First-principles data

crystal, space group, system, functional, remark, result
wurtzite GaN co-doped with Mg (12.5% of cation sites) and Ti (12.5% of cation sites), -, "cell and ions relaxed to zero stress, one Ga36Mg6Ti6N48 SQS cell, single ferroelectric domain", DFT (r2SCAN), the same calculation in r2SCAN+rVV10 missed its lab check, "piezoelectric constant d33 4.7 pm/V; piezoelectric constant d31 -2.0 pm/V; piezoelectric constant d15 -2.5 pm/V; piezoelectric constant d33,f of a clamped film (along c) 3.35 pm/V"
NiSi, #62, native Si interstitial, PBEsol + transition-state theory with r2SCAN vibrations, the same calculation in r2SCAN missed its lab check on diffusion in compounds; its lowest form is Si on Ni's site plus Ni interstitial, log10 of the defect's own diffusion coefficient in cm²/s at 300 °C (along c) -11.3
GaN, -, "Na on the Ga site, total magnetization (μB): 2 for q = 0, 1 for q = -1", HISS + one-dimensional multiphonon theory with HSE06 coupling, "from an extrapolated curve; other routes probably dominate; depends on where the coupling is taken; such values missed their lab check badly, and real capture can be far faster", direct multiphonon capture cross-section at 300 K (hole capture at charge -1) 1.9e-15 cm²
SiBrCl3 on the Si-terminated C49-TiSi2(021) surface (a < c < b), -, -, optB88-vdW//rev-vdW-DF2, the same calculation in rev-vdW-DF2 missed its lab check, "adsorption energy (negative if bound) -0.49 eV; formation energy (against HCl(g), SiH4(g), HBr(g) and H2(g)) -3.70 eV"